First-principles data

Task: estimate the PBEsol result for Al2 As1 In1 P2 (I$\bar{4}$m2).
Answer: static k value 11.9

Task: estimate the PBEsol result for As1 Ba2 Cl1 (R$\bar{3}$m) (remark: doubtful).
Answer: static k value 17.4

Task: estimate the PBEsol result for half-Heusler titanium cobalt antimonide (F$\bar{4}$3m) ((001) plane strained biaxially by +2.4%, remaining dimensions unchanged).
Answer: static k value 32.9

Q: What does PBEsol give for P2 Sr2 Zn1 (I4/mmm) (remark: doubtful)?
A: The static k value is 13.6.

Q: What does PBEsol give for ScInAl2N4 (P4mm) (remark: doubtful)?
A: The static k value is 123.0.

Task: estimate the PBE result for Cd3 F8 Pb1 (Pm$\bar{3}$m).
Answer: static k value 12.7

Q: What does PBEsol give for Rb4BrCl3 (Pm-3m)?
A: The static k value is 5.6.

Task: estimate the PBEsol result for Mg3 Pb1 Se4 (P$\bar{4}$3m).
Answer: static k value 9.1

Task: estimate the PBEsol result for hafnium germanate (I4$_1$md).
Answer: static k value 35.8

Q: What does PBEsol give for rock-salt calcium selenide?
A: The static k value is 12.0.
Experimentally, it has a static permittivity of 7.8.

Q: What does PBEsol give for Be1 S2 Zn1 (P3m1)?
A: The static k value is 8.1.

Task: estimate the PBEsol result for Cu1 K1 Te1 (P4/nmm) (remark: doubtful).
Answer: static k value 12.7